- orthorhombic Al$_6$Fe$_3$HfTi$_2$ in Imm2: MACE-MPA-0 (machine-learned potential) largest normal-mode wavenumber at the simulation cell's Brillouin-zone center 383.5 cm^-1
- InGaAs2O8 in C2: r2SCAN meta-GGA largest normal-mode wavenumber at the simulation cell's Brillouin-zone center 940.6 cm^-1
- LiGeAs in R3m: PET-OMat-S (machine-learned potential) largest normal-mode wavenumber at the simulation cell's Brillouin-zone center 266.5 cm^-1
- MgHgS2 in Pmn21: HSE06 hybrid DFT largest normal-mode wavenumber at the simulation cell's Brillouin-zone center 348.9 cm^-1